bare Si(100), with buckled dimers (p(2×2)) versus methylated amorphous SiO2 (a model of SiOCH), with 2.8 Si-CH3 and 1.4 OH per nm², initial uptake of Ge2H6 with no inhibitor, precursor supplied at 10 Pa by transition-state theory on r²SCAN+rVV10 (no better than guessing on published processes) (remark: this method missed its lab check on sticking probabilities; first steps on ideal surfaces, not a film's selectivity; one patch of a glass that a learned potential made; the slab may have a lower form; this approach missed its lab check on selectivity) -> common logarithm of the uptake rate on bare Si normalized to that on SiOCH at 400 °C 15.2, common logarithm of the uptake rate on bare Si normalized to that on SiOCH at 500 °C 13.5